Calculated properties

r2SCAN+SOC run on HfTi₂Ni₃PdAs₄ (Pm), holes (remark: The undoped crystal's own electrons and holes change the coefficient by 10 μV/K or more up to 10²⁰ per cm³ at 300 K, up to 10²¹ at 600 K and up to 10²¹ at 900 K, and the second set's often at heavier doping and lower temperature too. Those values, of which some even have their sign reversed, hang on the overlap, and on giving electrons and holes the same relaxation time. r2SCAN can close a real gap. HSE06 gives these bands no gap) finished: Seebeck coefficient at 300 K (doping 1e+18 per cm³) = -14 μV/K, Seebeck coefficient at 300 K (doping 1e+19 per cm³) = -13 μV/K, Seebeck coefficient at 300 K (doping 1e+20 per cm³) = 0 μV/K, Seebeck coefficient at 300 K (doping 1e+21 per cm³) = 42 μV/K
HSE06+SOC run on MgSc2HfN4 (P2/m), holes finished: Seebeck coefficient at 300 K (doping 1e+18 per cm³) = 468 μV/K, Seebeck coefficient at 300 K (doping 1e+19 per cm³) = 279 μV/K, Seebeck coefficient at 300 K (doping 1e+20 per cm³) = 133 μV/K, Seebeck coefficient at 300 K (doping 1e+21 per cm³) = 46 μV/K
r2SCAN+SOC run on Rb₃TlO₃ (P2₁/c), holes (remark: The holes are so heavy that they may hop rather than move in bands, which the calculation assumes) finished: Seebeck coefficient at 300 K (doping 1e+18 per cm³) = 781 μV/K, Seebeck coefficient at 300 K (doping 1e+19 per cm³) = 583 μV/K, Seebeck coefficient at 300 K (doping 1e+20 per cm³) = 384 μV/K, Seebeck coefficient at 300 K (doping 1e+21 per cm³) = 184 μV/K
r2SCAN+SOC run on CuAu-type CuInTe₂, holes (remark: The undoped crystal's own electrons and holes change the coefficient by 10 μV/K or more up to 10¹⁸ per cm³ at 300 K, up to 10¹⁹ at 600 K and up to 10²⁰ at 900 K, and the second set's often at heavier doping and lower temperature too. Those values, of which some even have their sign reversed, hang on the gap, and on giving electrons and holes the same relaxation time. r2SCAN usually makes a gap too narrow. HSE06 gives these bands a gap of 0.63 eV) finished: Seebeck coefficient at 300 K (doping 1e+18 per cm³) = 409 μV/K, Seebeck coefficient at 300 K (doping 1e+19 per cm³) = 250 μV/K, Seebeck coefficient at 300 K (doping 1e+20 per cm³) = 96 μV/K, Seebeck coefficient at 300 K (doping 1e+21 per cm³) = 33 μV/K
HSE06+SOC run on LiBa₂ReN₄ (P2₁/m), CB electrons finished: Seebeck coefficient at 300 K (doping 1e+18 per cm³) = -481 μV/K, Seebeck coefficient at 300 K (doping 1e+19 per cm³) = -286 μV/K, Seebeck coefficient at 300 K (doping 1e+20 per cm³) = -113 μV/K, Seebeck coefficient at 300 K (doping 1e+21 per cm³) = -23 μV/K
r2SCAN+SOC run on ZrTi₂Ni₂Pd₂As₄ (Pm), holes (remark: The undoped crystal's own electrons and holes change the coefficient by 10 μV/K or more up to 10²⁰ per cm³ at 300 K, up to 10²¹ at 600 K and up to 10²¹ at 900 K, and the second set's often at heavier doping and lower temperature too. Those values, of which some even have their sign reversed, hang on the overlap, and on giving electrons and holes the same relaxation time. r2SCAN can close a real gap) finished: Seebeck coefficient at 300 K (doping 1e+18 per cm³) = -14 μV/K, Seebeck coefficient at 300 K (doping 1e+19 per cm³) = -13 μV/K, Seebeck coefficient at 300 K (doping 1e+20 per cm³) = -4 μV/K, Seebeck coefficient at 300 K (doping 1e+21 per cm³) = 33 μV/K
r2SCAN+SOC run on Cu2CdGeSe2S2 (Fmm2), holes (remark: The undoped crystal's own electrons and holes change the coefficient by 10 μV/K or more up to 10¹⁸ per cm³ at 600 K and up to 10¹⁹ at 900 K, and the second set's often at heavier doping and lower temperature too. Those values, of which some even have their sign reversed, hang on the gap, and on giving electrons and holes the same relaxation time. r2SCAN usually makes a gap too narrow. HSE06 gives these bands a gap of 1.19 eV) finished: Seebeck coefficient at 300 K (doping 1e+18 per cm³) = 563 μV/K, Seebeck coefficient at 300 K (doping 1e+19 per cm³) = 370 μV/K, Seebeck coefficient at 300 K (doping 1e+20 per cm³) = 202 μV/K, Seebeck coefficient at 300 K (doping 1e+21 per cm³) = 75 μV/K
r2SCAN+SOC run on rhombohedral Ba₂BiSbO₆, holes finished: Seebeck coefficient at 300 K (doping 1e+18 per cm³) = 635 μV/K, Seebeck coefficient at 300 K (doping 1e+19 per cm³) = 437 μV/K, Seebeck coefficient at 300 K (doping 1e+20 per cm³) = 244 μV/K, Seebeck coefficient at 300 K (doping 1e+21 per cm³) = 74 μV/K
r2SCAN+SOC run on Ag₂PdO₂ (Immm), holes (remark: The undoped crystal's own electrons and holes change the coefficient by 10 μV/K or more up to 10¹⁸ per cm³ at 300 K, up to 10²⁰ at 600 K and up to 10²⁰ at 900 K, and the second set's often at heavier doping and lower temperature too. Those values, of which some even have their sign reversed, hang on the gap, and on giving electrons and holes the same relaxation time. r2SCAN usually makes a gap too narrow. HSE06 gives these bands a gap of 1.10 eV) finished: Seebeck coefficient at 300 K (doping 1e+18 per cm³) = 476 μV/K, Seebeck coefficient at 300 K (doping 1e+19 per cm³) = 391 μV/K, Seebeck coefficient at 300 K (doping 1e+20 per cm³) = 200 μV/K, Seebeck coefficient at 300 K (doping 1e+21 per cm³) = 67 μV/K
r2SCAN+SOC run on Bi3ScO6 (P21/c), electrons finished: Seebeck coefficient at 300 K (doping 1e+18 per cm³) = -437 μV/K, Seebeck coefficient at 300 K (doping 1e+19 per cm³) = -244 μV/K, Seebeck coefficient at 300 K (doping 1e+20 per cm³) = -86 μV/K, Seebeck coefficient at 300 K (doping 1e+21 per cm³) = -69 μV/K
HSE06+SOC run on SrBiCuSe₃ (P2₁/m), CB electrons finished: Seebeck coefficient at 300 K (doping 1e+18 per cm³) = -475 μV/K, Seebeck coefficient at 300 K (doping 1e+19 per cm³) = -277 μV/K, Seebeck coefficient at 300 K (doping 1e+20 per cm³) = -88 μV/K, Seebeck coefficient at 300 K (doping 1e+21 per cm³) = -14 μV/K
HSE06+SOC run on YTaO₄ (P2₁/c), holes finished: Seebeck coefficient at 300 K (doping 1e+18 per cm³) = 644 μV/K, Seebeck coefficient at 300 K (doping 1e+19 per cm³) = 446 μV/K, Seebeck coefficient at 300 K (doping 1e+20 per cm³) = 252 μV/K, Seebeck coefficient at 300 K (doping 1e+21 per cm³) = 89 μV/K